First-principles data

Formula, Case, Functional, Quadrupole coupling constant C_Q(²⁷Al) [MHz], Spin density integrated over the atom's Voronoi cell [electrons]
w-AlN, "Zr_Al, charge -1, spin 1, about C3v symmetry, nucleus: Al with 4 N at 1.85 to 1.92 Å, 3.35 Å from the atom with the most spin, mean of 3 alike", PBEsol on HSE06 geometries, -4.45, 0.016